Simulation summary

baddeleyite (ZrO2), N_O–N_O complex, charge +1, spin 1/2, on the O site with 3 Zr at a mean 2.09 Å and the O site with 3 Zr at a mean 2.09 Å, about C1 symmetry, nucleus: Zr with 5 O at 2.10 to 2.19 Å and 2 N at 2.11 to 2.21 Å, 2.11 Å from the atom with the most spin by PBEsol on HSE06 geometries (remark: the isotropic part is numerically unsure by about 3 MHz; the isotropic part lacks core polarization) -> ⁹¹Zr isotropic hyperfine coupling constant 4.61 MHz
ordered Hf0.5Zr0.5O2 (#7), F_O–Al_Hf complex, polar orthorhombic phase, Hf and Zr in alternate (001) planes, charge -1, spin 1/2, on the O site with 2 Hf and 1 Zr at a mean 2.11 Å, about C1 symmetry, nucleus: Zr with 7 O at 2.04 to 2.30 Å, 3.55 Å from the atom with the most spin by PBEsol on HSE06 geometries (remark: hardly checked against measurements for such a metal; much of the isotropic part may be the PAW potential's error; the isotropic part is numerically unsure by about 3 MHz; the orbital term is left out, and may be large; the isotropic part lacks core polarization) -> ⁹¹Zr isotropic hyperfine coupling constant -7.01 MHz